formula & symmetry & case & theory & N(E) within ~0.4 eV of E$_{F}$ [states/eV per atom] \\
\hline
Mg$_{6}$RhAg$_{2}$ & P$\bar{3}$m1 & neutral oxygen at an interstitial site, 36-atom cell & r²SCAN-L & 0.356 \\
tetragonal BaFe$_{2}$As$_{2}$ & - & - & WC & 0.846 \\
Hf$_{2}$Nb$_{2}$CN$_{2}$ & C2 & phosphorus replacing carbon, 1 in 5 & r²SCAN & 0.406 \\
BaAuSn$_{3}$ & I4mm & palladium replacing gold, 1 in 5 & r²SCAN & 0.288 \\